Calculated properties

OFR2 run on PtTe in R-3m, W_Pt, 1 in 14 (remark: doubtful: it includes the strain energy of another functional's geometry) finished: substitutional energy = 1.80 eV
DFT (r2SCAN) run on InPd4Sb3 in Imm2 finished: lattice parameter along the a axis = 4.074 angstrom, length of lattice vector b = 11.35 angstrom, length of lattice vector c = 7.047 angstrom, density = 9.230 g/cm3, avg. NN distance r_NN = 2.714 angstrom, minimum atomic pair distance r_min = 2.691 angstrom
HSEsol run on luzonite (Cu3AsS4), Mn_Cu (site 1 of 2), 1 in 12 finished: net magnetic moment of the simulation cell (spin only) = 4.252 μ_B, largest local spin magnetic moment μ_spin = 4.311 μ_B
r2SCAN+SOC run on Ca2Pt2In(100) in C2/c, 14.5 Å film (remark: doubtful: it includes the strain energy of another functional's geometry) finished: E_surf = 1.12 J m⁻²
hybrid DFT (HSE06) run on ordered In0.8Al0.2N in R3m, O_N (site 5 of 5), 1 in 15 (remark: doubtful: it includes the strain energy of another functional's geometry) finished: substitutional energy = -2.16 eV
r2SCAN+rVV10 run on ordered GeSb2S1.5Te2.5 in Cm, Cu_Ge (site 2 of 2), 1 in 6 finished: substitutional energy = 0.51 eV
r2SCAN+SOC run on La2Pt3AgSi4 in P-4m2 finished: enthalpy of formation = -1.02 eV/atom
PBEsol+DMFT run on Ca3CrN3(001) in Cmcm, 10.0 Å film finished: calculated E_g = 0.00 eV
SevenNet-l3i5 (machine-learned potential) run on La4Y4Bi3Sb in I4mm finished: Hill shear modulus = 13.22 GPa, Young's modulus E in the Hill approximation = 36.67 GPa, maximum zone-centre vibrational frequency of the computational cell = 153.0 cm⁻¹, mixing enthalpy with respect to P4/nmm LaYBi and P4/nmm LaYSb = 0.805 meV atom⁻¹, ν_H = 0.387, longitudinal sound velocity v_l (polycrystalline) = 3.162 km/s
hybrid DFT (HSE06) run on La3In4Ge in I4/mcm, Sn_In, 1 in 16 (remark: doubtful: the cells may differ in a second way, such as a distortion that only some of them made, so their differences needn't come from the stated change) finished: electronic density of states near the Fermi level (within about 0.4 eV) = 0.466 states/eV per atom
BEEF-vdW run on NbW3Se4Te4 in P3m1, W_Se⁰ (site 2 of 4), 36-atom cell finished: electronic density of states near the Fermi level (within about 0.4 eV) = 0.362 states/eV per atom
hybrid DFT (HSE06) run on CsVAs2S7 in C2 finished: average distance d_avg from As to the 4 nearest atoms = 2.168 angstrom
DFT (r2SCAN) run on MgY2Ag in Fm-3m, neutral Ag interstitial, 32-atom cell finished: electronic density of states near the Fermi level (within about 0.4 eV) = 0.855 states/eV per atom
PET-OMat-S (machine-learned potential) run on Fe3Ni4Al in C2/m, Cu_Al, 1 in 4 finished: substitutional energy = 1.22 eV
PET-MAD-S 1.6 (machine-learned potential) run on Mg2Ti4CN(11-20) in P-3m1, 6.1 Å film finished: E_surf = 2.15 J m⁻²
hybrid DFT (HSE06) run on Co2Mn3O8 in C2/m finished: calculated largest E_g near the Fermi energy = 2.500 eV, calculated energy gap between occupied and unoccupied states = 2.500 eV, largest local spin magnetic moment μ_spin = 2.728 μ_B
DFT (r2SCAN) run on Mg2ScPd2(0001) in P-3m1, 11.0 Å film (remark: doubtful) finished: workfunction = 3.43 eV
HISS run on FeCoPt4Ni4(110) in P4mm, 5.6 Å film (remark: doubtful: it includes the strain energy of another functional's geometry) finished: E_surf = 1.79 J m⁻²
DFT (r2SCAN) run on Zr3Ge2 in P4/mbm, Nb substituting for Zr (4-fold site), 1 in 18 finished: substitutional energy = 0.43 eV
PBEsol+DMFT run on MnAu8Cu2, (110) slab, about 8 Å thick (on the ordered crystal's own axes) finished: largest long-lived d-shell local moment in the paramagnetic state = 3.946 μ_B, instantaneous d-shell moment (maximum over sites) = 4.019 μ_B
hybrid DFT (HSE06) run on La4CSe3(010) in P2/c, 8.4 Å film finished: calculated E_g = 0.00 eV
DFT-PBEsol run on ScNbB3(001) in Cmcm, 7.8 Å film finished: workfunction = 3.84 eV
DFT-PBEsol run on ordered GaSb0.875P0.125 in P3m1 finished: mixing enthalpy with respect to P63mc GaP and P63mc GaSb = 21.22 meV atom⁻¹
vdW-DF run on LaScRhSi2(100) in I-4m2, 4.2 Å film (remark: doubtful: it includes the strain energy of another functional's geometry) finished: E_surf = 1.37 J m⁻²